First-principles data

IGZO (InGaZnO4) (space group P2/m), Hf_In-Mg_Zn associate, Ga and Zn ordered in rows, charge +1, on the In site with 6 O at 2.17 to 2.23 Å, atom: O with 1 Ga at 1.88 Å, 1 Mg at 1.98 Å, 1 Zn at 2.01 Å and 1 Hf at 2.33 Å, 2.0 Å from the defect by PBEsol ΔSCF on r²SCAN geometries (remark: such values missed their lab check) => O 1s core-level shift relative to the same site in the perfect crystal 0.32 eV, O 1s core-level shift with respect to the site-averaged pristine bulk value 0.42 eV